DFT results

InAs/InP₀.₆₈₇₅As₀.₃₁₂₅, coherently strained to (001)-oriented GaSb by HSE06+SOC -> conduction-band edge of InP0.6875As0.3125 above that of InAs 0.320 eV, valence-band edge of InAs above that of InP0.6875As0.3125 0.143 eV, computed Eg(InAs) 0.263 eV, computed Eg(InAs₀.₃₁₂₅P₀.₆₈₇₅) 0.725 eV
Fm-3m NiO(100) on R-3m CuAlO2(01-12) by r2SCAN+rVV10 with HSE06 band edges -> valence-band edge of NiO above that of CuAlO₂ -1.18 eV, conduction-band edge of NiO above that of CuAlO₂ -0.05 eV
Bi₄Ge₃O₁₂ (100)/SiO₂ (001) (I4̄2d) heterostructure by r2SCAN+rVV10 with HSE06 band edges -> valence-band edge of Bi₄Ge₃O₁₂ above that of SiO₂ 1.29 eV
PtSi/Si (100) metal-semiconductor junction, with Ir segregated at the interface by r2SCAN -> interfacial energy σ 0.51 J m⁻²
epitaxial SrHfO3 on Ge(001), with 4 added O atoms by r2SCAN+rVV10 (remark: an idealized interface; not checked against measurements) -> inverse interface capacitance (electronic response only) 7.4 m²/F, ΔEOT in the optical (ion-clamped) limit 2.6 Å
PdSb/CdSe (0001) metal-semiconductor junction by r2SCAN with HSE06 band edges (remark: this method failed its lab check) -> n-type Schottky barrier 0.05 eV, p-type Schottky barrier 1.36 eV
Sn (100)/BaO (001) stack by r2SCAN+rVV10 (remark: this method failed a lab check: a work of adhesion's change between two substrates) -> interfacial work of separation 0.67 J m⁻², adhesion energy Wad (capped at twice the metal's surface energy) 0.67 J m⁻², contact angle 83 degrees
Pt₂Ge (101̄0) deposited on FePd (100) by r2SCAN+rVV10 -> interfacial work of separation 3.74 J m⁻², shortest interatomic distance across the interface 2.52 Å, Φ(Pt₂Ge) − Φ(FePd) 1.12 eV
Nb₃Ga₂/Si (100) metal-semiconductor junction by r2SCAN with HSE06 band edges (remark: this method failed its lab check) -> n-type Schottky barrier 0.33 eV, p-type Schottky barrier 0.79 eV
YSb/Ge (111) metal-semiconductor junction by r2SCAN -> interfacial energy σ 0.47 J m⁻²
In₀.₁₈₇₅Al₀.₀₆₂₅Ga₀.₇₅As₀.₄₃₇₅P₀.₅₆₂₅/Ge, coherently strained to (110)-oriented Ge by HSE06+SOC (remark: this method failed a lab check: barrier for electrons) -> conduction-band edge of Ge above that of In₀.₁₈₇₅Al₀.₀₆₂₅Ga₀.₇₅As₀.₄₃₇₅P₀.₅₆₂₅ -0.156 eV
Fm-3m YN(100) on I4/mmm Sr4P2O(001) by r2SCAN+rVV10 -> interfacial work of separation 0.65 J m⁻², shortest interatomic distance across the interface 2.72 Å, dipole-induced potential shift at the interface -0.28 eV
CoPt (101) deposited on Nb₄AlC₃ (0001) by r2SCAN+rVV10 -> interfacial work of separation 4.82 J m⁻², shortest interatomic distance across the interface 2.54 Å, Φ(CoPt) − Φ(Nb₄AlC₃) 0.43 eV
ML GaS on an Al (111) electrode by r2SCAN+rVV10 -> ideal work of separation (unrelaxed) 0.293 J m⁻², monolayer–substrate separation 3.449 Å, contact work function 4.135 eV, ΔE_vac on adding the sheet 0.039 eV
Sn (100) deposited on BaAu₂P₄ (011) by r2SCAN+rVV10 with HSE06 band edges (remark: this method failed a lab check: a barrier's change between two metals on one substrate) -> n-type Schottky barrier 0.57 eV, p-type Schottky barrier 0.20 eV
Ta (110) deposited on AgCu₂PS₄ (110) by r2SCAN+rVV10 with HSE06 band edges (remark: this method failed a lab check: a barrier's change between two metals on one substrate) -> n-type Schottky barrier 1.81 eV, p-type Schottky barrier 0.69 eV
Mo(110) on ZrC(110) (rock salt structure) by r2SCAN+rVV10 -> equilibrium interfacial distance d0 1.68 Å
amorphous Si1O0.44N1.04 on monolayer MoS2 by dielectric-dependent PBE0 (remark: a learned potential made the glass; this method failed its lab check) -> computed electronic band gap of the insulating layer 5.788 eV
crystalline Zr₃Ti gate on a-Al₂O₃, with 2 interfacial O atoms per nm² by r2SCAN with HSE06 band edges (remark: a learned potential made the glass; doubtful) -> p-type Schottky barrier 4.707 eV
amorphous AlYO3 on monolayer MoS2 by r2SCAN (remark: a learned potential made the glass; this method failed its lab check) -> density of the dielectric 4.063 g cm⁻³, optical dielectric constant of the insulator 3.221
GaN with an a-Zn₀.₈Tm₀.₂O₀.₉₄N₀.₁ overlayer by r2SCAN (remark: a learned potential made the glass) -> density of the dielectric 6.361 g cm⁻³, optical dielectric constant of the insulator 4.324
Ir (001)/Sc₂Si₂O₇ (110) stack by r2SCAN+rVV10 with HSE06 band edges -> n-type Schottky barrier 2.46 eV
AlGaAs₂ (112) [zincblende (110)]/MgGeAs₂ (110) heterostructure by HSE06 (remark: not checked against measurements) -> valence-band edge of AlGaAs₂ above that of MgGeAs₂ 0.05 eV, conduction-band edge of AlGaAs₂ above that of MgGeAs₂ 0.28 eV
H_i at the TiSi(101)/Si(001) interface, 1.69×10¹⁴ cm⁻² by r2SCAN (remark: an idealized interface; this method failed its lab check) -> energy change on moving from the main interface site to an interstitial site in the bulk of silicon 1.48 eV, energy of an interstitial at the interface relative to the main interface site 0.00 eV, energy of an interstitial in bulk TiSi relative to the main interface site -0.01 eV